DFT results

Crystal, Space group, System, Theory, Remark, Result
SnGe3C2, P3m1, at 2.5 GPa, PET-MAD-S 1.6 (machine-learned potential), -, softest optical mode frequency at q = 0 (negative if unstable) 82.05 1/cm
CuIn2, Fm-3m, -, LDA, -, softest optical mode frequency at q = 0 (negative if unstable) 128.5 1/cm
Mg3Pd4In2, P-3m1, -, PBEsol, -, softest optical mode frequency at q = 0 (negative if unstable) 54.87 1/cm; e-ph resistivity at 300 K (I ∥ ab) 8.968 micro-ohm cm; phonon-limited electrical resistivity ρc at 300 K 16.96 micro-ohm cm; dimensionless electron–phonon coupling λel-ph 0.405; electron mean free path at 300 K 11.27 nm
MgCd4Te5, I-4m2, -, PBEsol, -, computed lowest direct band-gap energy E_dir 0.935 eV
Pd2PtTe3Se3, R3, -, HSE06, -, V/N 22 Å³/atom
Hf2ZrCN2, P3m1, "+3% [11-20] uniaxial strain, lateral dimensions fixed", r2SCAN, without LO-TO splitting, highest phonon wavenumber at q = 0 (without LO–TO splitting) 597 1/cm
Mn2WCo3Pt3Ni3, P-1, -, MACE-MPA-0 (machine-learned potential), -, shear sound speed (polycrystalline) 2.888 km/s; Debye temperature (elastic) 407.5 K
SrSc2TiO6, P-3m1, -, PBEsol, -, G_Hill 40.43 GPa; E_Hill 111.3 GPa; elastic modulus C11 191.3 GPa; elastic modulus C12 119.1 GPa; elastic modulus C13 124.3 GPa